compound & case & method & remark & In 3d core-level binding energy shift relative to the In average in the defect-free film [eV] \\
\hline
amorphous In-Zn-O with In:Zn = 5:1 & In atom (with a share of the trapped electrons; neighbours O at 2.19, 2.25, 2.26 and 2.29 Å; nearest metal In at 2.95 Å; 4.56 Å from the defect) at an O vacancy holding one H (charge -1; as H on metal; the missing O was bonded to 3 In; nearest metals In at 1.8 Å, In at 2.1 Å, In at 2.4 Å, In at 3.4 Å and In at 3.6 Å) & HSE06 ΔSCF on r2SCAN geometries & not checked against measurements; a learned potential made the glass; it may ionize in a larger cell; metals trap two of the electrons, and in HSE06 such forms are almost never as stable as charge +1; without the cell's charged background, about 0.2 eV higher per unit of positive charge & -0.55 \\